Calculated properties

Compound & Symmetry & Case & Theory & Average nearest-neighbor outward relaxation at the defect site [angstrom] & Greatest distance moved by any host atom [angstrom] \\
\hline
CdHg3I8 & P-42m & neutral I vacancy (next to 2 Hg), 24-atom cell & PBE+D3(BJ) & 0.536 & 0.544 \\
ZnCd$_{5}$S$_{3}$Se$_{3}$ & P3m1, no. 156 & V$_\text{Se}^{0}$ (site 2 of 3), 48-atom host supercell & DFT (r2SCAN) & -0.463 & 0.781 \\
SnGe$_{2}$SiO$_{8}$ & P2, no. 3 & V$_\text{O}^{0}$ (next to 1 Ge, 1 Si and 1 Sn), 24-atom host supercell & DFT (r2SCAN) & -0.089 & 0.520 \\
InAl$_{3}$PAs$_{3}$ & Amm2, no. 38 & P$_\text{Al}^{0}$ (next to 4 As), 32-atom host supercell & DFT (PBEsol) & 0.048 & 0.092 \\
Ga$_{2}$SeS & P$\bar{6}$m2, no. 187 & V$_\text{S}^{0}$, 32-atom host supercell & r2SCAN+D3(BJ) & -0.130 & 0.130 \\
RuAlLa & Imma, no. 74 & Al$_\text{Ru}^{0}$, +2.25% biaxial strain in the (001) plane of the ordered structure, 24-atom supercell & DFT (PBE) & 0.073 & 0.261 \\
Ni$_{2}$CoSi$_{6}$ & P$\bar{3}$m1, no. 164 & V$_\text{Si}^{0}$ (next to 4 Ni), 36-atom host supercell & DFT (PBE) & 0.034 & 0.056 \\
AlY$_{2}$Si$_{2}$ & C2/m, no. 12 & V$_\text{Si}^{0}$, 35-atom host supercell & DFT (r2SCAN) & 0.005 & 0.043 \\
IrTe2 & P-3m1 & neutral Ir vacancy, 27-atom cell & PBE+D3(BJ) & 0.062 & 0.065 \\
Zn$_{2}$SSe & P$\bar{4}$m2, no. 115 & Zn$_\text{S}^{0}$, 32-atom host supercell & DFT (PBEsol) & 0.110 & 0.233 \\
α-Sn & Fd-3m & neutral Sn vacancy, 32-atom cell & DFT (PBEsol) & -0.656 & 0.656 \\
MoWN$_{2}$ & P3m1, no. 156 & V$_\text{N}^{0}$ (site 3 of 4), 32-atom host supercell & DFT (PBE) & -0.020 & 0.077 \\
lead titanium antimonide PbTiSb2 & R3m, No. 160 & neutral titanium-on-lead antisite defect, 28-site supercell & DFT (PBE) & -0.387 & 0.407 \\
WNbSe$_{2}$Te$_{2}$ & P3m1, no. 156 & W$_\text{Te}^{0}$ (next to 3 W), 24-atom host supercell & rev-vdW-DF2 & -0.210 & 0.216 \\
Al$_{2}$GaAs$_{3}$ & P3m1, no. 156 & V$_\text{Al}^{0}$ (site 2 of 2), 24-atom host supercell & DFT (r2SCAN) & -0.087 & 0.127 \\
D019 YAl3 & P63/mmc & neutral Al vacancy, 24-atom cell & DFT (PBEsol) & -0.008 & 0.055 \\
Zn$_{5}$CdSe$_{5}$Te & Cm, no. 8 & Te$_\text{Zn}^{0}$ (site 2 of 5), 36-atom host supercell & DFT (r2SCAN) & 0.286 & 0.572 \\
SnLiSc & F$\bar{4}$3m, no. 216 & V$_\text{Sn}^{0}$, 24-atom host supercell & DFT (PBE) & -0.262 & 0.262 \\
Nb$_{3}$TaP$_{4}$ & C2, no. 5 & V$_\text{Nb}^{0}$ (site 2 of 2), 32-atom host supercell & DFT (PBEsol) & -0.042 & 0.077 \\
MoW$_{3}$Se$_{8}$ & Imm2, no. 44 & V$_\text{Se}^{0}$ (site 4 of 4), 24-atom host supercell & rVV10 & -0.061 & 0.075 \\
vacancy-ordered double perovskite Rb2WCl6 & Fm-3m & neutral Cl vacancy, 36-atom cell & DFT (r2SCAN) & 0.326 & 0.326 \\
ZrHf$_{2}$CN$_{2}$ & Imm2, no. 44 & V$_\text{Hf}^{0}$ (site 1 of 2), 30-atom host supercell & DFT (r2SCAN) & 0.128 & 0.158 \\
TaTiCN & R3m, no. 160 & V$_\text{Ti}^{0}$, 28-atom host supercell & DFT (r2SCAN) & 0.074 & 0.143 \\
GaInBP$_{3}$ & P3m1, no. 156 & V$_\text{B}^{0}$, 24-atom host supercell & DFT (PBEsol) & -0.587 & 0.587 \\
NiNbSi & F$\bar{4}$3m, no. 216 & Nb$_\text{Ni}^{0}$, 24-atom host supercell & DFT (PBEsol) & 0.085 & 0.122 \\
gamma-pentatantalum trisilicide & - & V$_\text{Ta}^{0}$ (8-fold site), 32-atom host supercell & DFT (PBEsol) & -0.102 & 0.113 \\
TiZrN$_{2}$ & P4/mmm, no. 123 & V$_\text{Zr}^{0}$, +1.5% biaxial strain in the (001) plane, 32-atom supercell & DFT (PBEsol) & 0.013 & 0.131 \\
B20 nickel monosilicide & P2$_{1}$3, no. 198 & V$_\text{Si}^{0}$, 32-atom host supercell & DFT (PBEsol) & 0.068 & 0.108 \\
Mg4SSe3 & Pm & neutral Mg vacancy (site 4 of 4), 32-atom cell & DFT (PBEsol) & -0.167 & 0.204 \\
NiPtTi$_{2}$Si$_{2}$ & Pmc2$_{1}$, no. 26 & V$_\text{Si}^{0}$ (site 2 of 2), 24-atom host supercell & DFT (PBE) & -0.061 & 0.171 \\
PbSnSSe & R3m & neutral Sn-on-Se antisite, 28-atom cell & DFT (PBE) & -0.023 & 0.154 \\
Cd$_{2}$Rh & P4/mmm, no. 123 & Cd$_\text{Rh}^{0}$, -0.8% biaxial strain in the (001) plane, 24-atom supercell & DFT (PBEsol) & 0.051 & 0.072 \\